[r2SCAN + T-matrix and Boltzmann transport] 3C-SiC, Ta substituting for C (TaC), +3 charge state, Ta relaxes to an interstitial-like position next to the vacated site, phonon scattering by free carriers not included (remark: this method missed its lab check on dopants that give free carriers; the defect's scattering is probably a little low; may not be converged in the phonon mesh): threshold defect concentration (lowering the lattice thermal conductivity at 300 K by 10%) = 8.9e+17 cm⁻³, threshold defect concentration (lowering the lattice thermal conductivity at 300 K by 50%) = 1.7e+19 cm⁻³